Computed values

1. MgScHfFe(110) surface in P4mm, 8.6 Å slab: HSE12+SOC WF 3.82 eV
2. Ba2SrAg(010) surface in Pnma, 16.6 Å slab: PBEsol WF 2.31 eV
3. In6Sn7 in R-3m, (10-11) surface, 10.9 Å film: r2SCAN (remark: doubtful: the cells may differ in a second way, such as a distortion that only some of them made, so their differences needn't come from the stated change) WF 4.01 eV
4. Co2Se3 in R-3c, (0001) surface, 5.2 Å film: LDA (remark: doubtful) WF 5.38 eV
5. Ti5O2, (001) film, about 8 Å thick, with Hf for the outermost Ti: BEEF-vdW WF 3.25 eV
6. TaRu3, (0001)-cut slab, roughly 9 angstroms thick: PBEsol WF 4.68 eV
7. TiPdP, (001)-cut slab, roughly 11 angstroms thick, using the ordered phase's crystallographic axes, outermost titanium atoms replaced by hafnium: optB86b-vdW WF 3.96 eV
8. Zr2Rh2Ag(100) surface in P4/mbm, 3.7 Å slab: WC WF 3.97 eV
9. Zr4PtGa(100) surface in I422, 10.0 Å slab: r2SCAN WF 3.17 eV
10. ThFe2Si2(100) surface in I4/mmm, 8.0 Å slab: PBEsol WF 4.33 eV
11. Ti3In3Al2(10-10) surface in P-62m, 12.8 Å slab: HSE06 WF 3.94 eV
12. Nb3W2Mo(110) surface in P4mm, 9.0 Å slab: optB88-vdW WF 4.21 eV
13. PtPd4Bi in C2/m, (010) surface, 8.5 Å film: r2SCAN WF 4.74 eV
14. stannite Cu2FeSnS4(100) surface, 8.1 Å slab: PBEsol+SOC (remark: not the ground state) WF 5.34 eV
15. Ba2AuSi(11-20) surface in R3m, 6.7 Å slab: HSE06 WF 2.43 eV
16. NiNbP2(11-20) surface in P6_3/mmc, 8.4 Å slab: r²SCAN+rVV10 WF 4.58 eV
17. Zr2N in I41/amd, (101) surface, 8.1 Å film: r²SCAN+rVV10 WF 3.15 eV
18. NbW2(100) surface in Cmmm, 9.6 Å slab: MS-PBEl WF 4.12 eV
19. Ca3Ni2Sn4(010) surface in C2/m, 9.1 Å slab: BEEF-vdW WF 4.01 eV
20. FeCo6Ni5(001) surface in Immm, 10.3 Å slab: PBEsol WF 4.79 eV
21. Y3RhPd2InSn2(010) surface in Amm2, 13.3 Å slab: PBEsol WF 3.45 eV
22. CoTeI, Te_I^{0} center in a sheet, calculated in a cell of 36 atoms: r2SCAN WF 5.41 eV
23. Au2CuSn4(001) surface in C2/m, 5.9 Å slab: r2SCAN (remark: doubtful) WF 4.27 eV
24. In3SeF7, Va_F^{0} center (site 1 of 3) in a sheet, calculated in a cell of 33 atoms: r2SCAN (remark: doubtful) WF 4.33 eV
25. Y2C, (001)-cut slab, around 8 angstroms thick, outermost yttrium swapped out for scandium: PBEsol WF 2.93 eV
26. WIr5Al4(110) surface in P4/mmm, 4.1 Å slab: PBEsol WF 5.02 eV
27. Ba2Rh(101) surface in P4_2/mnm, 7.7 Å slab: r2SCAN WF 1.98 eV
28. In2Se5 in I4/m, (100) surface, 3.6 Å film: BLYP+D3 WF 5.51 eV
29. WRh2(001) surface in I4_1/amd, 22.9 Å slab: SG4 WF 4.89 eV
30. FeCo2B, (010)-cut slab, roughly 10 angstroms thick: HSE06 (remark: doubtful) WF 3.89 eV
31. Mn4GeS8(001) surface in F-43m, 9.3 Å slab: r²SCAN+rVV10 WF 5.24 eV
32. ScZrP2(110) surface in P4/mmm, 7.9 Å slab: r2SCAN WF 3.65 eV